DFT results

Q: What does HSE06 on r2SCAN geometries give for 4H-SiC (P63mc) with O on 1.56% of the Si sites (7.6×10²⁰ cm⁻³) (periodic array of neutral dopants, site beside 4 C (hexagonal), at the undoped r2SCAN lattice, site symmetry m, no spin-orbit coupling) (remark: not checked against measurements; another form is close in energy, and other methods may prefer it)?
A: The magnetic moment per dopant atom is 2 Bohr magnetons, the O magnetic moment is 0.12 Bohr magnetons and the magnetic moment on the nearest neighbors of O is 0.78 Bohr magnetons.